First-principles data

orthorhombic Hf$_{0.5}$Zr$_{0.5}$O$_{2}$ sandwiched between two TiN(111) electrodes with 5.6 extra O/nm², Ti atom (bonded to 3 N at 2.00 to 2.09 Å, 1 F at 2.12 Å and 1 O at 2.19 Å; bonded to the added F; in the electrode's outer plane that the polarization points away from) at interstitial F (2.1 Å into the orthorhombic Hf0.5Zr0.5O2 from the electrode's outer plane that the polarization points away from) in a stack by r2SCAN ΔSCF (remark: atoms' shifts narrowly missed their lab check; one small model of the interface; the oxide has a head-to-head domain wall) => Ti 2p chemical shift relative to the same atom in the absence of the defect -0.12 eV
C on O's site with added H near the interface of amorphous Al2O3 on β-Ga2O3(-201), 0.8 Å into the β-Ga2O3 from interface 1 by r2SCAN (remark: one site in one model; includes a wider rearrangement of the stack; the passivant doesn't stay bonded at the defect; an unsure charge correction; not checked against measurements) => energy gain on capture of a free H atom (positive if bound) without change of the charge state +5 3.47 eV, binding energy (positive if bound) relative to a free H atom (Fermi level at mid-gap of β-Ga2O3) 2.78 eV
Bi interstitial in a-La$_{2}$O$_{3}$, defect charge +5, E$_{F}$ at mid-gap, mean over cells (lowest-energy site in each) by PBEsol on r2SCAN geometries (remark: not checked against measurements; a learned potential made the glass; the glass settled further in some cells; charge or spin leaves the guest in some cells; this method may prefer other sites) => solution energy with bulk bismuth as the reference state 3.38 eV, insertion energy relative to an isolated Bi atom 0.48 eV
HfSiO4 [I41/amd], Ti on Hf's site next to a vacancy of O, charge -1, spin 1/2, about Cs symmetry, nucleus: O with 1 Si at 1.68 Å and 2 Hf at 2.13 to 2.21 Å, 4.47 Å from the atom with the most spin by r2SCAN on HSE06 geometries => ¹⁷O NQCC -2.51 MHz, integrated spin magnetization in the atom's Voronoi volume -0.004 electrons
amorphous Al$_{2}$O$_{3}$ on an amorphous SiO$_{2}$ substrate, O atom (bonded to 3 Al at 1.76 to 1.92 Å; 2.5 Å from the defect's centre; 3.7 Å into the amorphous Al2O3 from the other interface) at interstitial H (charge -1; 5.4 Å into the amorphous Al2O3 from the interface) in a stack by r2SCAN ΔSCF on HSE06 geometries (remark: atoms' shifts narrowly missed their lab check; one small model of the interface; includes a wider rearrangement of the stack; atoms move off their sites) => O 1s binding energy shift relative to the average inside the defect-free amorphous Al$_{2}$O$_{3}$ -0.85 eV
the gas-phase protolysis Ni(Me-amd)2 + HCOOH → Ni(Me-amd)(HCOO) + HMe-amd, HMe-amd: N,N'-dimethylacetamidine, Me-amd: N,N'-dimethylacetamidinate by transition-state theory with Eckart tunneling on PW6B95-D3(BJ)//ωB97X-D3(BJ) (remark: the same calculation in ωB97M-V missed its lab check on rates; spin-contaminated; overstated, as the saddle lies below the reactants) => log10 of the high-pressure-limit rate constant (cm³ molecule⁻¹ s⁻¹) at 100 °C -10.5, log10 of the high-pressure-limit rate constant (cm³ molecule⁻¹ s⁻¹) at 200 °C -11.4, log10 of the high-pressure-limit rate constant (cm³ molecule⁻¹ s⁻¹) at 300 °C -11.9, log10 of the high-pressure-limit rate constant (cm³ molecule⁻¹ s⁻¹) at 400 °C -12.3
clean (100) surface of copper, Cl atom (bonded to Mo, and to 2 Cu of the surface) of intact adsorbed MoO2Cl2, 0.99 nm⁻² coverage by r2SCAN on r2SCAN+rVV10 geometries (remark: at best metastable, as a reacted form is lower) => Bader effective charge of chlorine in the ground state -0.58 e, Bader charge on core-ionised Cl, counting the hole's positive charge -0.04 e, ΔN$_{Bader}$ of the adsorbate (core-hole state minus ground state, overestimates charge transfer) 0.61
regular In atom (as a self-trapping site) near the interface of amorphous HfO2 on amorphous In3GaZn2O8, 3.1 Å into the amorphous In3GaZn2O8 from interface 1, at a site bonded to 5 O, Fermi level at the VBM of amorphous In3GaZn2O8 by HSE06 (remark: one site in one model; not checked against measurements) => E$_{form}$ in charge state q = 0, referenced to the as-built neutral configuration 0.00 eV
amorphous In-Ga oxide (In:Ga = 2:1), O atom (bonded to 1 In and 2 Ga at 1.87 to 2.18 Å), defect-free, quenched sample 6 by r2SCAN (remark: such values missed their lab check; a learned potential made the glass) => ¹⁷O C_Q 5.91 MHz, η$_{Q}$ 0.52
(2×1)-reconstructed Si(100) carrying one I on every dimer atom, etch step (*Si)2(*SiI)SiI + Br(g) → (*Si)2SiIBr + *SiI• (Br• breaking the Si-Si dimer bond), periodic surface cell, 1.18 nm² in area by r2SCAN+rVV10 (remark: this method missed its lab check on barriers; includes the strain of a crowded layer; semilocal DFT tends to lower or remove radicals' barriers) => reaction barrier with respect to the adsorbed reactant 1.08 eV, E$_{a}$,reverse relative to an intermediate 0.27 eV, overall barrier (largest rise from any state to a later one) 1.08 eV
dissociation of adsorbed cyclo[C(O)CCHCHCHCH] into cyclo[CCCHCHCHCH]* and O* on Ir(100) by harmonic transition-state theory on rev-vdW-DF2 (remark: this method missed its lab check on barriers) => log10(k$_{f}$/s⁻¹) at 200 °C 0.1, log10(k$_{f}$/s⁻¹) at 300 °C 2.6, log10(k$_{f}$/s⁻¹) at 400 °C 4.3, log10 of the reverse rate coefficient in s⁻¹ per surface site at 300 °C, for unit coverages of the reacting species -1.9
non-crystalline In–Ga–Zn oxide with [In]:[Ga]:[Zn] = 3:1:1, O atom (bonded to 4 In; 3.87 Å from the defect) at an O vacancy (charge +2; the missing O was bonded to 1 In and 2 Ga; nearest metals Ga at 2.1 Å, Ga at 2.2 Å, In at 2.8 Å, In at 3.4 Å and In at 3.5 Å) by r2SCAN (remark: not checked against measurements; a learned potential made the glass; without the cell's charged background, about 0.2 eV higher per unit of positive charge; with the core hole its sign may differ) => ΔE$_{B}$(O 1s, initial state) with respect to the pristine-film O average 0.11 eV, O 1s BE shift (initial state only, same atom, defective minus pristine) 0.12 eV
non-crystalline In–Ga–Zn oxide with [In]:[Ga]:[Zn] = 1:4:1, O atom (bonded to 3 Ga at 1.87 to 2.03 Å), quenched sample no. 4, free of defects by HSE06 on r2SCAN geometries (remark: such values missed their lab check; a learned potential made the glass) => ¹⁷O C_Q 5.79 MHz
TiSi$_{2}$ [No. 70], isolated 0.87 nm thick (111) slab, axes labelled so that a is shortest and c longest, 14-layer slab, both surfaces Si-terminated, cut plane 0.28 Å above the next Si layer, 4.4 N atoms/nm² in an ordered overlayer on the upper surface, T = 300 K, transport along [1$\bar{1}$0] by PBEsol on rescaled r2SCAN geometries (remark: not checked against measurements; for the clean film: partly reconstructed from the ideal cut) => ballistic conductance normalised by that of the bare film for the same transport direction 0.918
the reaction Zn(C2H5)2* + WOCl4* → Zn(C2H5)2Cl* + WOCl3* on W(110) by r2SCAN+rVV10//rev-vdW-DF2 (remark: this method puts whole depositions too far uphill; a bond is so stretched that an adsorbate may be little more than its pieces) => reaction energy with each species adsorbed separately 0.67 eV
rhombohedral LaAlO$_{3}$ [No. 167], F$_{O}$–Sr$_{La}$ center, lowest formation energy configuration for each q by HSE06 (remark: rough, as the host's stress is far from linear; the supercell may bias an open shell's anisotropy; depends on the cell's size; not checked against measurements) => lowest principal elastic dipole moment at charge +1 and E$_{F}$ = E$_{v}$ (positive sign: defect expands the lattice) -10.9 eV, intermediate principal value of the force dipole tensor (elastic dipole, positive for dilation of the crystal) in the +1 charge state, E$_{F}$ at the valence band top 0.5 eV, elastic dipole tensor, max. principal value (q = +1, E$_{F}$ at VBM, > 0 for expansion) 16.5 eV
bare rutile TiO2(110), ordered monolayer of the phosphonic acid C10H6F17O3P (R-PO(OH)2 → RPO3H* + H*, R = 1H,1H,2H,2H-perfluorodecyl, H* on a surface anion), 2.09 molecules per nm², 2 per cell by rev-vdW-DF2 (remark: this kind of calculation missed its lab check; sensitive to the slab's thickness) => monolayer thickness (top atom of the uncoated surface to top atom of the molecules, excluding H) 9.3 Å
the gas-phase ligand exchange WOF4 + SiCl4 → WOClF3 + SiCl3F by ωB97X-D3(BJ) => distance between the newly bonded W and Cl atoms in the first product 2.27 Å, Mayer bond order of the first product's new tungsten–chlorine bond 1.13, W Hirshfeld charge (first product) 0.92 e, new Si–F bond length in the second product 1.58 Å, Mayer bond order between the newly bonded Si and F atoms in the second product 1.18, Hirshfeld charge of the silicon atom in the second product 0.42 e
zincblende GaP, Mg$_{Ga}$–Zn$_{Ga}$ center, charge -1, spin 1/2, about Cs symmetry, nucleus: Zn with 4 P at 2.34 to 2.40 Å, part of the defect, 2.36 Å from the atom with the most spin by DD-PBE0 on HSE06 geometries (remark: probably depends on the cell's size) => eQV_zz/h (⁶⁷Zn) 13.2 MHz, integrated spin magnetization in the atom's Voronoi volume 0.028 electrons
Si vacancy near the Si$_{2}$N$_{2}$O/Si(001) interface, depth 2.3 Å in Si (interface 1), site coordinated by 4 Si by HSE06 (remark: one site in one model; a nearby site is lower; a lower state of another sort isn't counted; includes a wider rearrangement of the stack; not converged with the cell's size; this method missed its lab check) => spacing of the (q/q−1) and (q+1/q) charge transition levels, U_eff = ε(q/q−1) − ε(q+1/q), at q = +1 0.57 eV, spacing of the (q/q−1) and (q+1/q) charge transition levels, U_eff = ε(q/q−1) − ε(q+1/q), at q = -1 -0.46 eV
reaction Rh(acac)(cod)* → Rh(cyclo[CH2CH2CHCHCH2CHCHCH])(acac)* + H* on Rh(211) precovered with 4.5 Si per nm², 1.78 nm² cell, acac: acetylacetonate, cod: 1,5-cyclooctadiene by rev-vdW-DF2 (remark: this method missed its lab check on clean surfaces' barriers; the clean surface was searched harder than the layer; it binds differently on the clean surface) => ΔE$_{TS}$ relative to the clean surface (gas-phase reference for both) 0.85 eV
a-SiO$_{2}$-coated MoS$_{2}$ monolayer, Si atom (bonded to 3 O at 1.61 to 1.63 Å and 1 Si at 2.42 Å; 1.4 Å from the defect's centre; 3.5 Å into the amorphous SiO2 from the interface) at an O vacancy (charge 0; 2.7 Å into the amorphous SiO2 from the interface) in a stack by PBEsol ΔSCF on HSE06+D3(BJ) geometries (remark: atoms' shifts narrowly missed their lab check; one small model of the interface; the frozen core made Si's shifts 12% too large in test molecules) => Si 2p binding energy shift relative to the average inside the defect-free amorphous SiO$_{2}$ -0.54 eV, Si 2p initial-state shift with respect to the average binding energy in the interior of the amorphous SiO$_{2}$ without the defect -0.05 eV, ΔBE(Si 2p), final-state component, w.r.t. avg. BE inside defect-free a-SiO$_{2}$ -0.49 eV
Ga$_{2}$O$_{3}$ (amorphous), O atom (bonded to 3 Ga; 2.79 Å from the defect) at an O vacancy (charge 0; the missing O was bonded to 4 Ga; nearest metals Ga at 1.2 Å, Ga at 1.7 Å, Ga at 2.2 Å, Ga at 2.5 Å and Ga at 3.5 Å) by r2SCAN (remark: such values missed their lab check; a learned potential made the glass) => ¹⁷O C_Q 5.73 MHz, η$_{Q}$ 0.41
h-BN [No. 194], B$_{N}$–Mg$_{B}$ center, at the measured lattice, charge +2, spin 1/2, about Cs symmetry, nucleus: B with 3 N at 1.44 to 1.47 Å, 2.66 Å from the atom with the most spin, mean of 2 alike by PBEsol on HSE06 geometries => isotropic ¹¹B hyperfine coupling constant 4.79 MHz, axial part b of the boron-11 hyperfine tensor (where A∥ = a + 2b) 0.77 MHz, e²qQ/h for ¹¹B 3.46 MHz, integrated spin magnetization in the atom's Voronoi volume 0.005 electrons
cubic zinc blende Al$_{0.67}$Sc$_{0.33}$N with P replacing 2.08% of the anions, stress-free, Al$_{32}$Sc$_{16}$PN$_{47}$ SQS supercell, one configuration by r2SCAN+rVV10 (remark: not checked against measurements) => total energy difference with respect to the wurtzite phase 104.7 meV per formula unit
a shorted capacitor of polar (Pca21) Hf0.5Zr0.5O2 (001) between W(110) electrodes, 8 cation planes thick, ordered alloy, bcc W strained to fit the film, abrupt single-domain model, polarization counted from cubic fluorite, with Nb in place of the metal of the electrode's first plane at its top interface, at the top electrode by LDA on r2SCAN+rVV10 geometries (remark: the same calculation in r2SCAN+rVV10 missed its lab check; includes any change in the interface's bonding) => change in the interfacial barrier E$_{C}$ − E$_{F}$ on ferroelectric switching (P away from minus toward the electrode) -0.06 eV
α-cristobalite SiO2(101) with 4.9 single silanols per nm², band of the Si-O stretch of OH bonded to Hf and Si (one mode per cell) at the reacting site after the step Ta-O-H* + HfCl4 → Ta-O-HfCl3* + HCl (earlier: TaCl5 binds at O-H and loses Cl as HCl, then H2O replaces the grafted group's Cl with OH, releasing HCl (four times)), 1.6 nm² cell by PBEsol (remark: such values missed their lab check in r2SCAN+rVV10; the product may have lower forms) => ω$_{harm}$ 857 cm^-1
gas-phase protolysis SiH3N(CH3)2 + HN(CH3)2 → SiH2(N(CH3)2)2 + H2 by transition-state theory with Eckart tunneling on ωB97M-V//ωB97X-D3(BJ) (remark: this method missed its lab check on rates) => log10 of the high-pressure-limit rate constant (cm³ molecule⁻¹ s⁻¹) at 100 °C -31.6, log10 of the high-pressure-limit rate constant (cm³ molecule⁻¹ s⁻¹) at 200 °C -28.3, log10 of the high-pressure-limit rate constant (cm³ molecule⁻¹ s⁻¹) at 300 °C -26.1, log10 of the high-pressure-limit rate constant (cm³ molecule⁻¹ s⁻¹) at 400 °C -24.4
polar Pca2₁ Hf$_{0.5}$Zr$_{0.5}$O$_{2}$ containing Sr on 3.12% of cation sites together with compensating O-site vacancies on 1.56% of O sites, in-plane cell vectors of the polar phase's (001) plane scaled by -2% biaxial strain, own orientation of lowest energy, one special quasi-random Zr$_{16}$Hf$_{15}$SrO$_{63}$ cell by r2SCAN+rVV10 (remark: not checked against measurements) => total energy difference with respect to the Pca2_1 ferroelectric film -23.9 meV per formula unit
m-ZrO$_{2}$, Ge$_{Zr}$–Ti$_{Zr}$ center, lowest formation energy configuration for each q by HSE06 (remark: the pair may not be bound; its two charges lie on unlike sites or axes; not checked against measurements) => (2-/3-) charge transition level above the VBM 4.12 eV, pressure coefficient of ε(-2/-3) − E$_{V}$ 26 meV/GPa, rate of change with pressure of E$_{C}$ − E$_{T}$ for the (-2/-3) level -29 meV/GPa
solid Re(C9H18N)O3 (C9H18N has SMILES CC1(C)CCCC(C)(C)[N-]1), molecular crystal, SG Pnma, 4 f.u./primitive cell by rev-vdW-DF2 => average rhenium–oxygen bond length 1.739 Å, average rhenium–nitrogen bond length 1.923 Å, minimum intermolecular O–H distance 2.35 Å, nearest H–H distance between neighbouring molecules 2.18 Å, nearest C–C distance between neighbouring molecules 3.34 Å, minimum intermolecular Re–O distance 3.45 Å
interstitial H near the HfSiO$_{4}$/Si(001) interface, 0.1 Å into the Si from interface 2, the lower (001) face of Si against HfSiO4, bonded to 1 O at charge +1, bonded to 1 Si at charge -1 by r2SCAN (remark: one site in one model; shallow levels aren't counted; its rebonding leaves an atom further out short of a bond) => energetically favored charge state with E$_{F}$ at the VBM of silicon 1 e, charge state of lowest formation energy at the Si conduction band minimum -1 e